Calculated properties

| Crystal | System | Functional | Shortest C–F bond length, q = -2 [Å] | Δr(C) from the lattice site, q = -2 [Å] | Shortest C–F bond length, q = -3 [Å] | Δr(C) from the lattice site, q = -3 [Å] |
|---|---|---|---|---|---|---|
| alpha-AlF$_{3}$ | Al-site C | r2SCAN | 1.27 | 1.58 | 1.36 | 1.80 |